At the HISS level, an Au interstitial in α-aluminum(III) oxide (net spin 1 μB at charge +2 and 0 μB at charge +1) (remark: the same atoms are lower as another defect; it has rearranged away from the named sites; from an extrapolated curve; such barriers missed their lab check, and real ones can be far lower) shows a hole capture barrier E_b (classical, CCD, initial charge state q = +1) of 1.29 eV. According to HSE06, a vanadium interstitial in diamond cubic elemental silicon (net spin 4 μB at charge +1 and 5 μB at charge 0) (remark: the spin is unsure; this level is far from its measurements; such barriers missed their lab check, and real ones can be far lower) has a classical activation energy for electron capture at charge +1, from the CC diagram of 0.15 eV and a ΔE_b for e⁻ capture (Marcus), initial charge state +1 of 0.13 eV. At the HISS level, interstitial C in β-Ga2O3 (C2/m) (net spin 1 μB at charge +3 and 0 μB at charge +2, in a metastable form at charge +2) (remark: one charge is never the lowest (negative U); a lower electronic state was found; one vibration describes it poorly; such barriers missed their lab check, and real ones can be far lower) shows a classical activation energy for electron capture at charge +3, from the CC diagram of 0.00 eV and a ΔE_b for e⁻ capture (Marcus), initial charge state +3 of 0.00 eV. At the DD-r2SCAN level, a Tc atom occupying a Ga lattice site in indium gallium zinc oxide (InGaZnO4) (P2/m) (with its cations ordered, net spin 1 μB at charge +3 and 2 μB at charge +2) (remark: such barriers missed their lab check, and real ones can be far lower) shows a classical activation energy for electron capture at charge +3, from the CC diagram of 1.27 eV, a ΔE_b for e⁻ capture (Marcus), initial charge state +3 of 1.46 eV, a hole capture barrier E_b (classical, CCD, initial charge state q = +2) of 0.02 eV and an E_b (Marcus), hole capture, q = +2 of 0.03 eV. According to DD-r2SCAN, a Cr atom occupying a Ga lattice site in zinc-blende gallium monoarsenide (net spin 2 μB at charge +1 and 3 μB at charge 0) (remark: may be a broken-symmetry spin state; from an extrapolated curve; such barriers missed their lab check, and real ones can be far lower) has a classical activation energy for electron capture at charge +1, from the CC diagram of 1.71 eV. According to DD-r2SCAN, Ru on Ga's site in wurtzite GaN (P63mc) (net spin 1 μB at charge 0 and 2 μB at charge -1, in a metastable form at charge -1) (remark: a lower electronic state was found; the carrier changes its orbital on the way; such barriers missed their lab check, and real ones can be far lower) has a classical activation energy for electron capture at charge 0, from the CC diagram of 0.01 eV, a ΔE_b for e⁻ capture (Marcus), initial charge state 0 of 0.01 eV and an E_b (Marcus), hole capture, q = -1 of 2.49 eV. At the DD-r2SCAN level, Os on Hf's site in monoclinic HfO2 (P21/c) (net spin 3 μB at charge +1 and 2 μB at charge 0) (remark: the host also self-traps holes; such barriers missed their lab check, and real ones can be far lower) shows a hole capture barrier E_b (classical, CCD, initial charge state q = 0) of 1.61 eV and an E_b (Marcus), hole capture, q = 0 of 1.40 eV. According to DD-r2SCAN, Bi on Ge's site next to a vacancy of Ge in diamond-cubic Ge (Fd-3m) (net spin 2 μB at charge -1 and 1 μB at charge -2) (remark: the spin is unsure; depends on the cell's size; from an extrapolated curve; such barriers missed their lab check, and real ones can be far lower) has a classical activation energy for electron capture at charge -1, from the CC diagram of 0.61 eV. At the HSE06 level, Cl on C's site next to a vacancy of C in 4H-SiC (P63mc) (on the hexagonal site of C and the hexagonal site of C, net spin 0 μB at charge +1 and 1 μB at charge 0) (remark: from an extrapolated curve; such barriers missed their lab check, and real ones can be far lower) shows a classical activation energy for electron capture at charge +1, from the CC diagram of 0.03 eV and a hole capture barrier E_b (classical, CCD, initial charge state q = 0) of 1.62 eV. According to DD-r2SCAN, a Zr-site vacancy in hafnium zirconate (HfZrO4) (Pc) (net spin 1 μB at charge -3 and 0 μB at charge -4, in a metastable form at charge -4) (remark: one charge is never the lowest (negative U); the host also self-traps holes; from an extrapolated curve; such barriers missed their lab check, and real ones can be far lower) has a hole capture barrier E_b (classical, CCD, initial charge state q = -4) of 0.13 eV. According to HSE06, an Ir interstitial in alpha-quartz silicon(IV) oxide (net spin 0 μB at charge +3 and 1 μB at charge +2, in a metastable form at charge +2) (remark: a lower electronic state was found; an unsure charge correction; such barriers missed their lab check, and real ones can be far lower) has a hole capture barrier E_b (classical, CCD, initial charge state q = +2) of 0.29 eV and an E_b (Marcus), hole capture, q = +2 of 0.27 eV. According to HSE06, Mg on Si's site next to a vacancy of N in β-Si3N4 (P63/m) (on the N site with 3 Si neighbours at a mean 1.74 Å, net spin 1 μB at charge -2 and 0 μB at charge -3) (remark: the pair isn't bound at some charges; such barriers missed their lab check, and real ones can be far lower) has a classical activation energy for electron capture at charge -2, from the CC diagram of 0.00 eV and a ΔE_b for e⁻ capture (Marcus), initial charge state -2 of 0.00 eV.